## cubic ordered ZnSe$_{0.25}$S$_{0.75}$ (space group P$\bar{4}$3m, no. 215), Ag on the Zn site (Ag$_\text{Zn}$), an ordered alloy
r²SCAN results
Bader charge of the Ag atom in charge state -1: 0.36 e

## β-Si3N4(0001) with 6.0 NH2 and 6.0 NH per nm², reaction N-Zr(NEtMe)3* + NH3 → N-Zr(NH2)(NEtMe)2* + HNEtMe (co-reactant's ligand exchange; following N-H* + Zr(NEtMe)4 → N-Zr(NEtMe)3* + HNEtMe; the grafted Zr is bonded to one NH and one NH2 of the surface), 1.50 nm² cell
r2SCAN+rVV10 results
remark: not checked against measurements
adsorption energy prior to reaction, negative for binding: -0.69 eV
energy of reaction between isolated reactants and isolated products: 0.22 eV
E$_{rxn}$ at the most stable site found (separated products vs. separated reactants): -0.08 eV
reaction energy to the adsorbed product state, referenced to the separated reactants, before desorption: -0.02 eV
E$_{des}$ of the gaseous product: 0.24 eV

## anatase TiO$_{2}$(101) without adsorbates, reaction Si2Cl6 → SiCl3* + SiCl3* (dissociative adsorption; SiCl3 = trichlorosilyl), 1.16 nm² cell
transition-state theory on rev-vdW-DF2//r2SCAN+rVV10 results
remark: r2SCAN+rVV10 missed its lab check on barriers
base-10 logarithm of the forward reaction rate constant (s⁻¹) from the adsorbed complex at 300 °C: 2.7
base-10 logarithm of the forward reaction rate constant (s⁻¹) from the adsorbed complex at 400 °C: 4.3

## H_i in the interface region of HfO$_{2}$ on In-terminated InAs(001), 6.2 Å into the InAs from interface 1, the upper cation-terminated (001) face of InAs against HfO2, bonded to 1 As at charge +1, bonded to 1 In at charge -1
r²SCAN results
remark: one site in one model; shallow levels aren't counted
charge state stable throughout the band gap of InAs: 1 e

## reaction of BCl$_{3}$ with CH$_{3}$SH to form BCl$_{2}$SCH$_{3}$ and HCl in the gas phase
transition-state theory with Eckart tunneling on PW6B95-D3(BJ)//ωB97X-D3(BJ) results
remark: the same calculation in ωB97M-V missed its lab check on rates
log10 of the bimolecular rate constant in cm³/(molecule·s) at 100 °C (high-pressure limit): -22.9
log10 of the bimolecular rate constant in cm³/(molecule·s) at 200 °C (high-pressure limit): -21.0
log10 of the bimolecular rate constant in cm³/(molecule·s) at 300 °C (high-pressure limit): -19.8
log10 of the bimolecular rate constant in cm³/(molecule·s) at 400 °C (high-pressure limit): -18.8

## reaction Sc(Me-amd)Cp2* → ScCp2* + Me-amd* on Al/Sc-terminated Al3Sc(111) precovered with 2.0 Me-amd per nm², 2.03 nm² cell, Me-amd: N,N'-dimethylacetamidinate
harmonic transition-state theory on RPBE//rev-vdW-DF2 results
remark: may be too fast, as any rise to the separated fragments isn't counted; the reactant is unbound in this method, so this means little
log10 of the forward rate coefficient in s⁻¹ at 200 °C: -33.6
log10 of the forward rate coefficient in s⁻¹ at 300 °C: -26.1
log10 of the forward rate coefficient in s⁻¹ at 400 °C: -20.9

## cubic MgO (space group Fm$\bar{3}$m, no. 225), B on the Mg site neighboring Na on the Mg site (B$_\text{Mg}$–Na$_\text{Mg}$), charge +1, spin 1/2, about C1 symmetry, nucleus: B with 3 O at 1.38 to 1.41 Å and 3 Mg at 2.41 to 2.45 Å, part of the defect, 2.96 Å from the atom with the most spin
HSE results
remark: in a test radical the isotropic part was over 25% off the all-electron value
¹¹B isotropic HFCC: -0.03 MHz
A$_{dip}$(¹¹B) (A∥ = A$_{iso}$ + 2A_dip): 0.82 MHz

## orthorhombic Si$_{2}$N$_{2}$O (space group Cmc2$_{1}$, no. 36), vanadium on the Si site, in its lowest form at each charge
HSE results
remark: the supercell may bias an open shell's anisotropy; not checked against measurements
algebraically smallest eigenvalue of P$_{ij}$, the elastic dipole tensor, in the 0 charge state (positive if the crystal expands): 2.8 eV
second-largest principal component of the elastic dipole tensor for charge state 0 (positive if the defect expands the lattice): 7.0 eV
largest eigenvalue of the defect force-dipole tensor at charge 0 (positive when the defect expands the lattice): 9.0 eV

## W-doped rutile GeO$_{2}$ (P42/mnm) with 6.25% of the Ge sites substituted (2.2×10²¹ cm⁻³), periodic array of neutral dopants, at the undoped r2SCAN lattice, site symmetry mmm, no spin-orbit coupling
r²SCAN results
remark: not checked against measurements; another form is close in energy, and other methods may prefer it; dopant states pin the Fermi level, so the carrier count is an estimate
computed W d in-gap level position (majority spin, mean) relative to the valence band maximum: 1.76 eV
computed E$_{d}$,min − E$_{V}$ for the majority-spin W d level in the gap: 1.65 eV
computed upper edge of the majority-spin tungsten d level in the band gap above the valence-band maximum: 1.84 eV
filling of the majority-spin W d level in the gap: 100 %
localisation on the W atom of the majority-spin in-gap W d band: 77 %

## the transition state in the aqueous oxidation of the Si-Si bond of SiH2-Si on an edge of a ten-atom cage cut from silicon and capped with H, as on a (100) face (a cluster model of silicon) by H2SO5, 3 further explicit waters, etchant at 1 mol/L, its parts already together, one-step oxidation; at this point: 2 Si-O bonds form, Si-Si breaks, O-O breaks and 2 H transfers
ωB97M-V/SMD//B3LYP-D4 results
WBI of the Si–Si bond to the leaving group: 0.77
IAO atomic charge at the Si centre: 0.55 e
IAO charge on the leaving Si: 0.01 e
Si-O Wiberg bond order (forming bond): 0.41

## Co monomer on Ir(110)
transition-state theory on PBEsol results
remark: the same calculation in r2SCAN+rVV10 missed its lab check on barriers
surface-diffusion hop rate per path, second-lowest-barrier direction, 25 °C: 4.8e-12 s⁻¹
surface-diffusion hop rate per path, second-lowest-barrier direction, 100 °C: 2.7e-07 s⁻¹
surface-diffusion hop rate per path, second-lowest-barrier direction, 250 °C: 0.072 s⁻¹
surface-diffusion hop rate per path, second-lowest-barrier direction, 400 °C: 72 s⁻¹

## rhombohedral LaAlO$_{3}$, Zn on the Al site (Zn$_\text{Al}$), in its lowest form at each charge
HSE results
remark: rough, as the host's stress is far from linear; not checked against measurements
ΔE^f (q = -1, E$_{F}$ = E$_{v}$, hydrostatic, ΔV/V$_{0}$ = -1.5%): 183 meV
ΔE^f (q = -1, E$_{F}$ = E$_{v}$, hydrostatic, ΔV/V$_{0}$ = +1.5%): -179 meV
E$_{form}$(ε$_{biax}$ = +2%) − E$_{form}$(ε$_{biax}$ = 0), (001) plane, q = -1, E$_{F}$ = E$_{V}$: -505 meV
ΔE$_{form}$ (-1% strain, uniaxial stress ∥ [100], q = -1, E$_{F}$ at VBM, most stable orientation): -39 meV
ΔE$_{form}$ (+1% strain, uniaxial stress ∥ [100], q = -1, E$_{F}$ at VBM, most stable orientation): -85 meV